Calculated properties

With GLLB-SC, we obtain for monoclinic ZnCdMg2S4 (Cm) (at p = 6 GPa) a calculated bandgap energy of 4.08 eV.

With DD-PBE0, we obtain for cubic SiC2N4 (Pn-3m) (under biaxial strain of +2.4% in the (111) plane) a calculated bandgap energy of 7.31 eV.

With MS0, we obtain for tetragonal AlLiSiS4 (I-4) a calculated bandgap energy of 4.13 eV.

With GGA-PBEsol, we obtain for BaSeP2O8 (C2/m) a calculated bandgap energy of 3.12 eV.